Simulation summary

gas-phase reaction BH2I → BH2 + I by r2SCAN-D4//PBE0-D3(BJ) (remark: not checked against measurements) => ΔrH(298 K) 351.0 kJ/mol
the aqueous cleavage of the Si-O bond of Si(CH3)-O at a corner of the cage Si4O6, whose other corners bear H (a cluster model of a low-k organosilicate) by OH⁻, 3 further explicit waters, etchant at 1 mol/L, an alternative to the lowest path found, direct path with no adduct by ωB97M-V/SMD//B3LYP-D4 (remark: this method missed its lab check) => overall free-energy barrier ΔG‡ (25 °C, largest climb from the reactants or any earlier minimum) 66.3 kJ/mol